r2SCAN gives NbNi$_{4}$Rh (100) (No. 216) (outermost layer Rh, subsurface 2 Ni) a workfunction of 4.77 eV.
HSE06 predicts that MnSb$_{2}$F$_{12}$ (001) (No. 2) (outermost layer F, subsurface F, F and Sb, from the bulk band edges) has an ionisation energy of 10.10 eV.
When SiO2 (amorphous) is measured, the ionisation energy is 9.4 eV. HSE06 predicts that the (100) surface of SiO2 (P21/c) (ending in O over Si, from the bulk band edges) has an ionisation energy of 10.68 eV.
r2SCAN gives Ba$_{3}$B$_{2}$N$_{4}$ (011) (No. 19) (outermost layer Ba, subsurface N) a shift of the outer Ba atoms toward the vacuum, relative to the slab midplane of -0.30 Å.
r2SCAN gives the (10-10) surface of NiAs-type CuSn (P63/mmc) (ending in Sn over 2 Cu) a surface energy of 0.88 J/m2.
r2SCAN gives the F–Hf complex (FO–HfZr) in monoclinic ZrO$_{2}$ (No. 14) an association energy (energy released on pairing) for (F$_\text{O}$–Hf$_\text{Zr}$)$^{+1}$ from F$_\text{O}^{+1}$ + Hf$_\text{Zr}^{0}$ of 0.00 eV.
PBE0 gives the C–Ge complex (CO–GeGa) in beta-Ga$_{2}$O$_{3}$ (No. 12) (remark: C_O–Ge_Ga(+5) may not be converged; the host may rearrange around C_O–Ge_Ga(+5)) a trap level E$_{t}$ − E$_{v}$ (+1/+5) of 2.15 eV.
r2SCAN gives Sr$_{5}$Ta$_{5}$O$_{17}$ (110) (No. 58) (outermost layer O (out of SrO), subsurface O, O, O, Ta$_{2}$O$_{2}$ and 2 Sr and, on the other side, outermost layer O, subsurface O, SrO, O, Sr, O, TaO, TaO$_{2}$, Sr (out of SrO) and Sr) an average surface energy of 1.46 J/m2 and a mean tensile surface stress τ (in-plane average) of 2.0 N/m.
r2SCAN+rVV10 with HSE06 band edges predicts that N substituting for O (NO) in BaBi$_{2}$O$_{4}$ (No. 12) (site multiplicity 4, Wyckoff letter i, coordinates 0.08, 0, 0.17) has a zero-phonon line (ZPL) for electron capture at q = 0 of 2.37 eV, a relaxation energy for electron capture in charge state 0 of 0.70 eV, an avg. phonon energy (e⁻ capture at q = 0) of 40 meV, a Huang–Rhys factor (lower bound) for electron capture in the 0 charge state of 17.6, a classical barrier height E$_{b}$ for radiationless electron capture at defect charge 0 of 1.00 eV and an emission peak energy for radiative electron capture in charge state 0 of 1.67 eV.
r2SCAN+rVV10 with HSE06 band edges predicts that the Ti vacancy (VTi) in 1T-TiS$_{2}$ (at the chemical potential limit most favorable to the defect) has a formation energy ΔE$_{f}$ with the Fermi level at the center of the bandgap of 2.01 eV.
HSE06 predicts that WTeO$_{6}$ (10$\bar{1}$1) (No. 148) (outermost layer half a layer of Te, subsurface O, from the bulk band edges) has an E$_{vac}$ − E$_{CBM}$ of 4.67 eV.
r2SCAN predicts that Ge and Si on each other's sites in GeSiO4 (P3121) (charge: 0) has a formation energy of a close antisite pair of -0.03 eV.
r2SCAN predicts that the (10-11) surface of Ni3Sn-type La3Al (P63/mmc) (ending in 2 La over La) has a surface energy of 0.95 J/m2.
HSE06 predicts that Br migration by the interstitial mechanism in BeO (P63mc) (wurtzite, charge -1) has an E$_{mig}$ for 3D diffusion of 2.71 eV.
r2SCAN+rVV10 with HSE06 band edges gives H vacancy in C20H10BF2N3S4 (P-1) (site 2i at 0.34 0.01 0.49) a ZPL (h⁺ capture at q = -1) of 1.67 eV, a lattice relaxation energy for hole capture by the -1 charge state of 0.55 eV, a mean phonon energy ħω for hole capture at q = -1 of 113 meV, a HR factor S, lower limit (h⁺ capture, charge state -1) of 4.9, a classical activation barrier to radiationless hole capture at a centre of charge -1 of 0.56 eV and an emission maximum assuming radiative hole capture by a center of charge -1 of 1.11 eV.
r2SCAN predicts that Hf$_{2}$ON$_{2}$ (101) (No. 139) (outermost layer N, subsurface Hf) has an isotropic surface stress f (tensile positive) of 2.1 N/m.